Relaxed structures from a DFT study of Ag on Pt's site at the 1/2⟨110⟩ edge dislocation in Pt (Fm-3m)

They can include metastable forms and reference structures, such as a clean host or a free molecule. Learned potentials proposed many of the starting structures, and made any amorphous part.

The defect in the dipole's cell (AgPt743), relaxed in PBEsol with the first 498 atoms held:
744
Lattice="43.3988 0 0 0.072 27.0599 2.4003 0 0 9.6012" pbc="T T T"
Pt 17.412 1.173 0.75
Pt 43.316 1.232 0.742
Pt 14.518 1.335 0.722
Pt 2.809 1.381 0.715
Pt 5.726 1.518 0.681
Pt 11.602 1.488 0.688
Pt 8.665 1.58 0.66
Pt 23.445 7.534 0.747
Pt 37.28 7.6 0.739
Pt 20.682 7.667 0.737
Pt 40.041 7.738 0.734
Pt 17.937 7.819 0.743
Pt 42.781 7.883 0.747
Pt 34.682 0.78 0.806
Pt 37.563 0.927 0.787
Pt 40.439 1.08 0.767
Pt 26.212 7.436 0.76
Pt 28.977 7.391 0.767
Pt 31.743 7.41 0.764
Pt 34.511 7.485 0.752
Pt 2.082 8.025 0.79
Pt 15.229 7.973 0.779
Pt 12.57 8.113 0.848
Pt 4.732 8.146 0.865
Pt 9.952 8.165 0.94
Pt 7.347 8.165 0.953
Pt 4.16 3.632 1.438
Pt 13.181 3.594 1.448
Pt 7.147 3.736 1.368
Pt 10.206 3.72 1.379
Pt 38.896 3.206 1.547
Pt 18.976 3.287 1.53
Pt 16.093 3.446 1.497
Pt 41.762 3.354 1.523
Pt 1.244 3.5 1.489
Pt 30.361 2.869 1.604
Pt 33.193 2.94 1.588
Pt 24.699 2.99 1.579
Pt 21.845 3.13 1.555
Pt 36.039 3.062 1.568
Pt 33.1 9.714 1.558
Pt 35.837 9.81 1.553
Pt 38.565 9.943 1.554
Pt 19.439 10.027 1.564
Pt 41.279 10.098 1.567
Pt 16.738 10.197 1.588
Pt 0.58 10.257 1.594
Pt 3.273 10.402 1.622
Pt 14.047 10.358 1.616
Pt 5.969 10.489 1.647
Pt 11.354 10.469 1.641
Pt 38.444 16.843 1.582
Pt 41.15 17.002 1.604
Pt 0.471 17.15 1.611
Pt 14.154 17.236 1.605
Pt 3.203 17.269 1.608
Pt 5.941 17.346 1.603
Pt 11.42 17.329 1.602
Pt 8.681 17.368 1.6
Pt 8.66 10.507 1.666
Pt 8.688 5.866 1.974
Pt 5.533 5.843 2.118
Pt 2.531 5.758 2.249
Pt 11.842 5.82 2.151
Pt 20.533 5.422 2.327
Pt 37.377 5.354 2.34
Pt 40.203 5.492 2.32
Pt 17.694 5.571 2.301
Pt 43.044 5.632 2.295
Pt 14.817 5.712 2.26
Pt 4.418 26.31 2.348
Pt 28.963 5.125 2.381
Pt 31.757 5.147 2.376
Pt 26.166 5.177 2.37
Pt 34.561 5.232 2.36
Pt 23.356 5.284 2.35
Pt 37.163 12.164 2.366
Pt 39.872 12.318 2.374
Pt 42.578 12.48 2.388
Pt 1.885 12.632 2.4
Pt 15.444 12.582 2.395
Pt 4.597 12.744 2.408
Pt 12.735 12.714 2.404
Pt 7.311 12.796 2.412
Pt 10.022 12.786 2.411
Pt 39.657 19.212 2.425
Pt 42.407 19.356 2.429
Pt 1.774 19.486 2.419
Pt 4.543 19.587 2.405
Pt 7.31 19.64 2.396
Pt 10.076 19.632 2.397
Pt 12.842 19.562 2.407
Pt 36.299 25.715 2.437
Pt 39.183 25.865 2.411
Pt 42.058 26.018 2.387
Pt 15.921 26.121 2.374
Pt 1.537 26.17 2.368
Pt 13.036 26.275 2.353
Pt 1.36 1.307 3.129
Pt 15.967 1.255 3.136
Pt 13.063 1.415 3.107
Pt 4.264 1.453 3.1
Pt 10.136 1.548 3.07
Pt 7.193 1.566 3.065
Pt 35.895 7.538 3.145
Pt 22.062 7.597 3.141
Pt 19.306 7.742 3.137
Pt 38.662 7.667 3.135
Pt 41.415 7.81 3.138
Pt 33.243 0.714 3.218
Pt 36.123 0.852 3.197
Pt 39.002 1.004 3.178
Pt 18.854 1.091 3.163
Pt 41.877 1.156 3.155
Pt 27.594 7.406 3.165
Pt 30.36 7.392 3.167
Pt 33.126 7.441 3.159
Pt 24.828 7.48 3.154
Pt 16.577 7.897 3.157
Pt 0.738 7.955 3.165
Pt 13.893 8.047 3.209
Pt 3.413 8.092 3.224
Pt 38.496 14.54 3.175
Pt 41.202 14.703 3.189
Pt 0.512 14.858 3.198
Pt 14.113 14.948 3.196
Pt 3.228 14.984 3.2
Pt 11.395 15.045 3.199
Pt 5.949 15.063 3.201
Pt 8.673 15.086 3.201
Pt 40.861 21.53 3.245
Pt 0.288 21.669 3.225
Pt 3.105 21.793 3.205
Pt 14.31 21.76 3.21
Pt 5.91 21.883 3.187
Pt 8.705 21.911 3.182
Pt 11.502 21.864 3.191
Pt 6.042 8.174 3.312
Pt 11.258 8.158 3.294
Pt 38.017 21.391 3.272
Pt 8.649 8.152 3.365
Pt 5.642 3.694 3.805
Pt 8.679 3.743 3.753
Pt 11.704 3.664 3.817
Pt 20.412 3.208 3.944
Pt 40.328 3.28 3.936
Pt 17.537 3.367 3.915
Pt 43.2 3.428 3.908
Pt 14.642 3.522 3.876
Pt 2.696 3.568 3.866
Pt 28.95 2.867 4.005
Pt 31.775 2.895 3.998
Pt 34.614 2.997 3.978
Pt 23.274 3.057 3.967
Pt 37.467 3.132 3.958
Pt 34.469 9.757 3.956
Pt 37.202 9.873 3.952
Pt 39.924 10.019 3.959
Pt 18.087 10.111 3.975
Pt 42.631 10.178 3.98
Pt 1.927 10.334 4.009
Pt 15.392 10.281 4.002
Pt 12.701 10.422 4.028
Pt 4.62 10.455 4.034
Pt 39.795 16.923 3.995
Pt 42.508 17.078 4.01
Pt 1.836 17.214 4.011
Pt 4.572 17.314 4.006
Pt 12.788 17.289 4.004
Pt 7.311 17.365 4.002
Pt 10.051 17.356 4.001
Pt 39.298 23.667 4.043
Pt 42.165 23.816 4.018
Pt 15.818 23.917 4.005
Pt 1.624 23.961 3.997
Pt 4.471 24.086 3.977
Pt 12.964 24.055 3.982
Pt 7.304 24.162 3.959
Pt 10.127 24.151 3.961
Pt 7.317 10.505 4.061
Pt 10.005 10.495 4.056
Pt 7.119 5.864 4.41
Pt 10.266 5.852 4.442
Pt 4.008 5.808 4.603
Pt 13.348 5.773 4.622
Pt 21.946 5.351 4.739
Pt 38.789 5.422 4.731
Pt 19.116 5.496 4.715
Pt 16.263 5.643 4.684
Pt 41.62 5.563 4.709
Pt 1.079 5.698 4.677
Pt 11.596 26.341 4.74
Pt 5.856 26.368 4.736
Pt 8.725 26.417 4.723
Pt 27.565 5.142 4.778
Pt 30.359 5.126 4.781
Pt 24.762 5.225 4.761
Pt 33.158 5.183 4.77
Pt 35.968 5.289 4.751
Pt 35.806 12.097 4.764
Pt 38.518 12.239 4.769
Pt 41.225 12.399 4.781
Pt 16.796 12.501 4.79
Pt 0.532 12.559 4.795
Pt 3.24 12.694 4.805
Pt 14.09 12.654 4.8
Pt 5.954 12.777 4.811
Pt 8.666 12.799 4.812
Pt 11.379 12.758 4.808
Pt 38.292 19.139 4.814
Pt 41.029 19.284 4.829
Pt 0.39 19.424 4.825
Pt 3.159 19.541 4.813
Pt 14.225 19.51 4.814
Pt 5.927 19.62 4.8
Pt 8.693 19.644 4.795
Pt 11.458 19.604 4.801
Pt 37.743 25.79 4.824
Pt 40.621 25.941 4.799
Pt 17.364 26.039 4.785
Pt 0.098 26.094 4.778
Pt 2.978 26.243 4.759
Pt 14.478 26.2 4.764
Pt 43.316 1.232 5.543
Pt 14.518 1.335 5.522
Pt 2.809 1.381 5.516
Pt 5.725 1.518 5.482
Pt 11.602 1.488 5.488
Pt 8.665 1.58 5.461
Pt 23.445 7.534 5.547
Pt 37.28 7.6 5.54
Pt 20.682 7.667 5.538
Pt 40.041 7.738 5.535
Pt 17.937 7.819 5.544
Pt 42.781 7.883 5.548
Pt 34.682 0.78 5.607
Pt 37.563 0.927 5.588
Pt 40.439 1.08 5.568
Pt 17.412 1.173 5.55
Pt 26.212 7.436 5.561
Pt 28.977 7.391 5.568
Pt 31.743 7.41 5.564
Pt 34.511 7.485 5.552
Pt 2.082 8.025 5.591
Pt 15.229 7.973 5.579
Pt 12.57 8.113 5.649
Pt 37.144 14.462 5.569
Pt 39.849 14.621 5.582
Pt 42.556 14.782 5.594
Pt 1.869 14.926 5.6
Pt 15.47 14.881 5.594
Pt 4.588 15.03 5.601
Pt 12.755 15.003 5.598
Pt 7.311 15.082 5.602
Pt 10.034 15.073 5.6
Pt 42.275 21.6 5.635
Pt 1.698 21.734 5.615
Pt 4.509 21.844 5.595
Pt 12.904 21.818 5.6
Pt 7.308 21.906 5.583
Pt 10.102 21.896 5.585
Pt 4.732 8.146 5.665
Pt 9.952 8.165 5.741
Pt 39.442 21.459 5.657
Pt 7.347 8.165 5.753
Pt 4.16 3.632 6.238
Pt 13.181 3.594 6.249
Pt 7.147 3.735 6.168
Pt 10.206 3.72 6.18
Pt 38.896 3.205 6.348
Pt 18.976 3.287 6.331
Pt 16.093 3.446 6.298
Pt 41.762 3.354 6.324
Pt 1.244 3.5 6.29
Pt 30.361 2.869 6.405
Pt 33.193 2.94 6.389
Pt 24.699 2.99 6.379
Pt 21.845 3.13 6.356
Pt 36.039 3.062 6.368
Pt 33.1 9.714 6.358
Pt 35.837 9.81 6.354
Pt 38.565 9.943 6.354
Pt 19.439 10.027 6.365
Pt 41.279 10.098 6.368
Pt 16.738 10.197 6.388
Pt 0.58 10.257 6.395
Pt 3.273 10.402 6.422
Pt 14.048 10.358 6.416
Pt 5.969 10.489 6.448
Pt 11.354 10.469 6.441
Pt 38.444 16.843 6.382
Pt 41.15 17.002 6.404
Pt 0.471 17.15 6.412
Pt 14.154 17.236 6.406
Pt 3.203 17.269 6.409
Pt 5.941 17.346 6.404
Pt 11.42 17.329 6.403
Pt 8.681 17.368 6.401
Pt 40.733 23.742 6.43
Pt 0.196 23.89 6.408
Pt 3.049 24.027 6.387
Pt 14.389 23.989 6.393
Pt 5.89 24.133 6.367
Pt 11.543 24.111 6.371
Pt 8.715 24.169 6.358
Pt 8.66 10.507 6.466
Pt 37.859 23.594 6.459
Pt 8.688 5.866 6.775
Pt 5.533 5.843 6.918
Pt 2.531 5.758 7.05
Pt 11.842 5.82 6.951
Pt 20.533 5.422 7.128
Pt 37.377 5.354 7.141
Pt 40.203 5.492 7.121
Pt 17.694 5.571 7.102
Pt 43.044 5.632 7.095
Pt 14.817 5.712 7.061
Pt 4.418 26.31 7.148
Pt 7.292 26.408 7.126
Pt 10.159 26.393 7.129
Pt 28.963 5.125 7.181
Pt 31.757 5.147 7.177
Pt 26.166 5.177 7.171
Pt 34.561 5.232 7.161
Pt 23.356 5.284 7.151
Pt 37.163 12.164 7.166
Pt 39.872 12.318 7.175
Pt 42.578 12.48 7.188
Pt 1.885 12.632 7.2
Pt 15.444 12.582 7.196
Pt 4.597 12.744 7.208
Pt 12.735 12.714 7.205
Pt 7.311 12.796 7.213
Pt 10.022 12.786 7.211
Pt 39.657 19.212 7.225
Pt 42.407 19.356 7.229
Pt 1.774 19.486 7.22
Pt 4.543 19.587 7.206
Pt 7.31 19.64 7.197
Pt 10.076 19.632 7.197
Pt 12.842 19.562 7.208
Pt 36.299 25.715 7.237
Pt 39.183 25.865 7.211
Pt 42.058 26.018 7.188
Pt 15.921 26.121 7.175
Pt 1.537 26.17 7.169
Pt 13.036 26.275 7.153
Pt 1.36 1.307 7.93
Pt 15.967 1.255 7.937
Pt 13.063 1.415 7.907
Pt 4.264 1.453 7.901
Pt 10.136 1.548 7.87
Pt 7.193 1.566 7.866
Pt 35.895 7.538 7.946
Pt 22.062 7.597 7.942
Pt 19.306 7.742 7.938
Pt 38.662 7.667 7.936
Pt 41.415 7.81 7.938
Pt 33.243 0.714 8.018
Pt 36.123 0.852 7.997
Pt 39.002 1.004 7.978
Pt 18.854 1.091 7.963
Pt 41.877 1.156 7.956
Pt 27.594 7.406 7.965
Pt 30.36 7.392 7.967
Pt 33.126 7.441 7.959
Pt 24.828 7.48 7.954
Pt 16.577 7.897 7.957
Pt 0.738 7.955 7.966
Pt 13.893 8.047 8.01
Pt 3.413 8.092 8.025
Pt 38.496 14.54 7.975
Pt 41.202 14.703 7.989
Pt 0.512 14.858 7.998
Pt 14.113 14.948 7.997
Pt 3.228 14.984 8.001
Pt 11.395 15.045 7.999
Pt 5.949 15.063 8.002
Pt 8.673 15.086 8.002
Pt 40.861 21.53 8.046
Pt 0.288 21.669 8.025
Pt 3.105 21.793 8.005
Pt 14.31 21.76 8.011
Pt 5.91 21.883 7.988
Pt 8.705 21.911 7.982
Pt 11.502 21.864 7.991
Pt 6.042 8.174 8.112
Pt 11.258 8.158 8.095
Pt 38.017 21.391 8.072
Pt 8.649 8.152 8.166
Pt 5.642 3.694 8.605
Pt 8.679 3.743 8.554
Pt 11.704 3.664 8.617
Pt 20.412 3.208 8.744
Pt 40.328 3.28 8.737
Pt 17.537 3.367 8.716
Pt 43.2 3.428 8.709
Pt 14.642 3.523 8.676
Pt 2.696 3.568 8.667
Pt 28.95 2.867 8.806
Pt 31.775 2.895 8.799
Pt 34.614 2.997 8.779
Pt 23.274 3.057 8.768
Pt 37.467 3.132 8.758
Pt 34.469 9.757 8.756
Pt 37.202 9.873 8.753
Pt 39.924 10.019 8.759
Pt 18.087 10.111 8.775
Pt 42.631 10.178 8.78
Pt 1.927 10.334 8.809
Pt 15.392 10.281 8.803
Pt 12.701 10.422 8.828
Pt 4.62 10.455 8.834
Pt 39.795 16.923 8.795
Pt 42.508 17.078 8.81
Pt 1.836 17.214 8.811
Pt 4.572 17.314 8.806
Pt 12.788 17.289 8.805
Pt 7.311 17.365 8.802
Pt 10.051 17.356 8.802
Pt 39.298 23.667 8.844
Pt 42.165 23.816 8.819
Pt 15.818 23.917 8.805
Pt 1.624 23.961 8.798
Pt 4.471 24.086 8.777
Pt 12.964 24.055 8.782
Pt 7.304 24.162 8.76
Pt 10.127 24.151 8.762
Pt 7.317 10.505 8.862
Pt 10.005 10.495 8.857
Pt 7.119 5.864 9.211
Pt 10.266 5.852 9.242
Pt 4.008 5.808 9.403
Pt 13.348 5.773 9.423
Pt 21.946 5.351 9.539
Pt 38.789 5.422 9.531
Pt 19.116 5.496 9.516
Pt 16.263 5.643 9.485
Pt 41.62 5.563 9.51
Pt 1.079 5.698 9.477
Pt 11.596 26.341 9.541
Pt 5.856 26.368 9.536
Pt 8.725 26.417 9.523
Pt 27.565 5.142 9.578
Pt 30.359 5.126 9.581
Pt 24.762 5.225 9.562
Pt 33.158 5.183 9.57
Pt 35.968 5.289 9.551
Pt 35.806 12.097 9.564
Pt 38.518 12.239 9.57
Pt 41.225 12.399 9.581
Pt 16.796 12.501 9.59
Pt 0.532 12.559 9.595
Pt 3.24 12.694 9.605
Pt 14.09 12.654 9.601
Pt 5.954 12.777 9.611
Pt 8.666 12.799 9.613
Pt 11.379 12.758 9.609
Pt 38.292 19.139 9.614
Pt 41.029 19.284 9.63
Pt 0.39 19.424 9.626
Pt 3.159 19.541 9.613
Pt 14.225 19.51 9.614
Pt 5.927 19.62 9.6
Pt 8.693 19.644 9.596
Pt 11.458 19.604 9.602
Pt 37.743 25.79 9.624
Pt 40.621 25.941 9.599
Pt 17.364 26.039 9.586
Pt 0.098 26.094 9.578
Pt 2.978 26.243 9.559
Pt 14.478 26.2 9.565
Pt 37.144 14.462 10.369
Pt 39.849 14.621 10.383
Pt 42.556 14.782 10.395
Pt 1.869 14.926 10.4
Pt 15.47 14.881 10.395
Pt 4.588 15.03 10.401
Pt 12.755 15.003 10.398
Pt 7.311 15.082 10.402
Pt 10.034 15.073 10.401
Pt 42.275 21.6 10.436
Pt 1.698 21.734 10.415
Pt 4.509 21.844 10.396
Pt 12.904 21.818 10.4
Pt 7.308 21.906 10.383
Pt 10.102 21.896 10.385
Pt 39.443 21.459 10.458
Pt 40.733 23.742 11.23
Pt 0.196 23.89 11.208
Pt 3.049 24.027 11.188
Pt 14.389 23.989 11.194
Pt 5.89 24.133 11.167
Pt 11.543 24.111 11.171
Pt 8.715 24.169 11.158
Pt 37.859 23.594 11.26
Pt 7.292 26.408 11.927
Pt 10.159 26.393 11.93
Pt 28.938 0.627 0.839
Pt 26.062 0.706 0.823
Pt 31.81 0.662 0.83
Pt 23.182 0.845 0.798
Pt 20.298 1.006 0.775
Pt 27.665 16.549 1.497
Pt 30.351 16.531 1.492
Pt 24.971 16.617 1.528
Pt 33.052 16.573 1.52
Pt 35.749 16.688 1.55
Pt 27.536 2.891 1.6
Pt 27.622 9.682 1.561
Pt 30.361 9.668 1.561
Pt 24.886 9.754 1.557
Pt 22.156 9.87 1.556
Pt 22.279 16.758 1.558
Pt 19.583 16.934 1.586
Pt 16.876 17.101 1.603
Pt 29.028 18.881 2.181
Pt 31.64 18.863 2.234
Ag 26.398 18.926 2.25
Pt 34.26 18.932 2.328
Pt 26.28 12.001 2.362
Pt 29.001 11.952 2.36
Pt 31.723 11.969 2.359
Pt 34.446 12.042 2.362
Pt 23.563 12.094 2.365
Pt 20.852 12.242 2.37
Pt 18.147 12.415 2.382
Pt 23.757 18.98 2.354
Pt 21.076 19.147 2.411
Pt 36.932 19.067 2.394
Pt 18.36 19.307 2.426
Pt 15.609 19.449 2.42
Pt 21.698 25.786 2.427
Pt 18.808 25.955 2.397
Pt 27.523 25.508 2.493
Pt 30.477 25.478 2.504
Pt 24.601 25.629 2.458
Pt 33.398 25.569 2.467
Pt 30.36 14.243 3.144
Pt 27.65 14.263 3.147
Pt 30.375 0.629 3.239
Pt 27.502 0.652 3.233
Pt 24.621 0.77 3.211
Pt 21.74 0.924 3.188
Pt 24.94 14.334 3.155
Pt 33.075 14.286 3.151
Pt 35.789 14.391 3.162
Pt 22.232 14.462 3.164
Pt 19.527 14.631 3.178
Pt 16.823 14.803 3.19
Pt 17.133 21.628 3.236
Pt 22.87 21.326 3.309
Pt 35.124 21.265 3.318
Pt 19.976 21.478 3.265
Pt 32.105 21.188 3.459
Pt 25.87 21.261 3.473
Pt 28.941 21.17 3.577
Pt 29.008 16.542 3.885
Pt 31.703 16.546 3.905
Pt 26.317 16.584 3.913
Pt 34.401 16.623 3.935
Pt 23.627 16.688 3.942
Pt 26.119 2.932 3.991
Pt 26.254 9.712 3.959
Pt 28.991 9.669 3.961
Pt 31.73 9.686 3.959
Pt 23.52 9.808 3.956
Pt 20.795 9.946 3.958
Pt 20.932 16.848 3.974
Pt 37.095 16.764 3.966
Pt 18.232 17.021 3.997
Pt 15.517 17.173 4.006
Pt 18.689 23.76 4.032
Pt 33.498 23.39 4.131
Pt 24.471 23.462 4.126
Pt 36.415 23.521 4.078
Pt 21.573 23.594 4.067
Pt 30.508 23.3 4.2
Pt 27.474 23.351 4.193
Pt 27.715 18.871 4.629
Pt 30.323 18.877 4.589
Pt 25.089 18.934 4.715
Pt 32.944 18.882 4.685
Pt 24.92 12.04 4.763
Pt 27.64 11.969 4.76
Pt 30.362 11.955 4.759
Pt 33.085 12 4.761
Pt 22.205 12.165 4.767
Pt 19.498 12.328 4.776
Pt 35.594 18.997 4.766
Pt 22.436 19.069 4.785
Pt 19.728 19.229 4.824
Pt 16.985 19.382 4.826
Pt 23.138 25.709 4.846
Pt 20.25 25.872 4.812
Pt 29.006 25.475 4.902
Pt 31.94 25.51 4.888
Pt 26.055 25.562 4.878
Pt 34.852 25.64 4.851
Pt 29.006 14.242 5.544
Pt 31.718 14.257 5.547
Pt 28.936 0.624 5.639
Pt 26.061 0.704 5.622
Pt 31.808 0.661 5.631
Pt 23.181 0.845 5.601
Pt 20.297 1.009 5.577
Pt 26.294 14.278 5.556
Pt 34.433 14.332 5.556
Pt 23.584 14.39 5.559
Pt 20.879 14.545 5.571
Pt 18.176 14.719 5.585
Pt 15.72 21.697 5.624
Pt 36.58 21.325 5.691
Pt 21.407 21.4 5.684
Pt 18.552 21.553 5.65
Pt 33.641 21.218 5.772
Pt 24.32 21.27 5.755
Pt 27.392 21.195 5.918
Pt 30.529 21.17 5.95
Pt 27.665 16.544 6.298
Pt 30.355 16.533 6.292
Pt 24.97 16.62 6.329
Pt 33.053 16.574 6.322
Pt 27.536 2.89 6.4
Pt 27.622 9.682 6.36
Pt 30.361 9.669 6.36
Pt 24.886 9.752 6.357
Pt 22.156 9.872 6.356
Pt 35.748 16.688 6.351
Pt 22.278 16.762 6.36
Pt 19.584 16.936 6.388
Pt 16.877 17.101 6.404
Pt 17.252 23.841 6.419
Pt 23.018 23.52 6.501
Pt 34.962 23.453 6.502
Pt 20.129 23.679 6.451
Pt 28.983 23.31 6.601
Pt 32.013 23.333 6.566
Pt 25.953 23.383 6.55
Pt 29.035 18.879 6.987
Pt 31.639 18.861 7.034
Pt 26.41 18.885 7.057
Pt 34.266 18.931 7.129
Pt 23.76 18.992 7.147
Pt 26.28 11.994 7.163
Pt 29.001 11.951 7.159
Pt 31.724 11.97 7.159
Pt 34.446 12.042 7.162
Pt 23.562 12.094 7.165
Pt 20.85 12.242 7.169
Pt 18.146 12.415 7.183
Pt 36.937 19.066 7.195
Pt 21.086 19.15 7.212
Pt 18.362 19.308 7.228
Pt 15.607 19.45 7.221
Pt 21.692 25.791 7.232
Pt 18.807 25.956 7.199
Pt 27.521 25.503 7.288
Pt 30.472 25.473 7.301
Pt 24.594 25.629 7.263
Pt 33.398 25.57 7.269
Pt 30.363 14.24 7.944
Pt 27.651 14.255 7.949
Pt 30.372 0.628 8.038
Pt 27.5 0.653 8.032
Pt 24.623 0.77 8.011
Pt 21.74 0.925 7.989
Pt 24.938 14.328 7.957
Pt 33.076 14.286 7.952
Pt 35.789 14.391 7.963
Pt 22.229 14.46 7.965
Pt 19.527 14.631 7.978
Pt 16.823 14.803 7.991
Pt 17.135 21.627 8.037
Pt 22.863 21.33 8.122
Pt 35.122 21.266 8.121
Pt 19.978 21.478 8.07
Pt 25.842 21.218 8.228
Pt 32.098 21.187 8.265
Pt 28.963 21.178 8.355
Pt 29.01 16.533 8.692
Pt 31.702 16.544 8.708
Pt 26.319 16.577 8.717
Pt 34.401 16.623 8.736
Pt 23.623 16.679 8.748
Pt 26.119 2.933 8.791
Pt 26.253 9.711 8.759
Pt 28.991 9.666 8.761
Pt 31.73 9.686 8.76
Pt 23.52 9.805 8.756
Pt 20.795 9.945 8.759
Pt 20.932 16.849 8.776
Pt 37.095 16.763 8.767
Pt 18.232 17.021 8.798
Pt 15.517 17.173 8.806
Pt 18.689 23.761 8.834
Pt 24.492 23.441 8.93
Pt 33.495 23.39 8.932
Pt 36.415 23.521 8.878
Pt 21.577 23.597 8.875
Pt 27.459 23.343 8.967
Pt 30.501 23.304 8.998
Pt 27.719 18.884 9.4
Pt 30.327 18.875 9.395
Pt 25.091 18.916 9.486
Pt 32.945 18.881 9.483
Pt 30.363 11.949 9.558
Pt 24.921 12.037 9.564
Pt 27.64 11.965 9.561
Pt 33.086 11.998 9.561
Pt 22.203 12.156 9.565
Pt 19.498 12.327 9.576
Pt 35.594 18.996 9.567
Pt 22.441 19.069 9.591
Pt 19.731 19.23 9.623
Pt 16.986 19.381 9.626
Pt 23.146 25.706 9.647
Pt 20.251 25.873 9.615
Pt 28.997 25.471 9.702
Pt 31.935 25.51 9.687
Pt 26.058 25.558 9.678
Pt 34.851 25.64 9.652
Pt 29.01 14.229 10.343
Pt 31.719 14.255 10.348
Pt 26.295 14.288 10.352
Pt 34.433 14.331 10.357
Pt 23.579 14.373 10.357
Pt 20.877 14.543 10.371
Pt 18.176 14.719 10.385
Pt 15.72 21.697 10.423
Pt 36.58 21.325 10.491
Pt 21.418 21.399 10.491
Pt 18.551 21.553 10.451
Pt 33.636 21.218 10.572
Pt 24.375 21.254 10.579
Pt 27.463 21.22 10.702
Pt 30.507 21.172 10.759
Pt 20.131 23.677 11.249
Pt 17.251 23.84 11.219
Pt 23.036 23.512 11.293
Pt 34.961 23.452 11.302
Pt 28.993 23.324 11.419
Pt 32.01 23.333 11.365
Pt 25.977 23.376 11.357
